Simulation summary

crystal, theory, sheet resistance [Ω/sq], active dopant at the surface [10¹⁹ cm⁻³]
"Si:P (10 nm, 4×10²⁰ cm⁻³) on Si:B (1×10¹⁸ cm⁻³) annealed for 50 s at 1000 °C with 0.4× interstitials", VASP (LDA), 300, 17.3